{"compound": "O4RhRu", "space_group": "P2_1/c", "method": "r2SCAN", "B/G": 2.55, "longitudinal elastic wave velocity (vl) [km/s]": 7.58, "transverse sound velocity [km/s]": 3.85, "average sound velocity [km/s]": 4.31, "Debye temperature [K]": 588, "κph,min [W m-1 K-1]": 1.8}
{"compound": "Mg3Zn4Al2", "space_group": "C2/m", "method": "r2SCAN", "remark": "metallic, and in good metals electrons carry most of the heat", "B/G": 2.31, "longitudinal elastic wave velocity (vl) [km/s]": 4.88, "transverse sound velocity [km/s]": 2.56, "average sound velocity [km/s]": 2.86, "Debye temperature [K]": 329, "κph,min [W m-1 K-1]": 0.83}
{"compound": "C6H5O7PSSn2", "space_group": "P-1", "method": "r²SCAN+rVV10", "B/G": 2.48, "longitudinal elastic wave velocity (vl) [km/s]": 3.50, "transverse sound velocity [km/s]": 1.79, "average sound velocity [km/s]": 2.01, "Debye temperature [K]": 258, "κph,min [W m-1 K-1]": 0.73}
{"compound": "TaV3W4", "space_group": "Pmmm", "method": "r2SCAN", "remark": "metallic, and in good metals electrons carry most of the heat", "B/G": 3.58, "longitudinal elastic wave velocity (vl) [km/s]": 4.88, "transverse sound velocity [km/s]": 2.20, "average sound velocity [km/s]": 2.49, "Debye temperature [K]": 300, "κph,min [W m-1 K-1]": 0.85}